r²SCAN on HSE06 geometries predicts that the Ge–H complex (Ge_Y–H_i) in cubic yttrium oxide (charge +1, spin 1/2, on the Y site with 6 O at a mean 2.28 Å, about C1 symmetry, nucleus: Ge with 3 O at 1.81 to 1.85 Å, part of the defect and with the most spin) (remark: this charge is never the stable one; the isotropic part lacks core polarization) has an a_iso(⁷³Ge) of -586 MHz and an anisotropic ⁷³Ge hyperfine coupling constant b (A∥ = a + 2b) of -17.4 MHz.

DD-PBE0 on HSE06 geometries gives the F–Y complex (F_O–Y_Ge) in alpha-quartz germanium dioxide in P3_121, #152 (charge +1, spin 1/2, about C1 symmetry, nucleus: Ge with 4 O at 1.71 to 1.77 Å, 4.03 Å from the atom with the most spin) (remark: the isotropic part lacks core polarization) an a_iso(⁷³Ge) of 0.59 MHz and an anisotropic ⁷³Ge hyperfine coupling constant b (A∥ = a + 2b) of -0.05 MHz.

PBEsol on HSE06 geometries gives the In–N complex (In_Ge–N_Ge) in germanium (Ge) (at the measured lattice, charge -1, spin 1/2, about C3v symmetry, nucleus: Ge with 4 Ge at 2.45 to 2.48 Å, 4.21 Å from the atom with the most spin, mean of 6 alike) (remark: the cell is far too small for this state; sensitive to the k-mesh; rough, as it's sensitive to the k-mesh; the isotropic part lacks core polarization) an a_iso(⁷³Ge) of -18.7 MHz and an anisotropic ⁷³Ge hyperfine coupling constant b (A∥ = a + 2b) of -0.44 MHz.